Co3Zn [Pm-3m, cubic]
functional: r2SCAN
density: 8.80 g/cm³
energy above competing phases: 94 meV/atom
cohesive energy: 3.85 eV/atom
states at Fermi level: 0.93 per eV per atom

SrCu10O6 [Pnna, orthorhombic]
functional: r2SCAN+U
density: 5.72 g/cm³
energy above competing phases: 23 meV/atom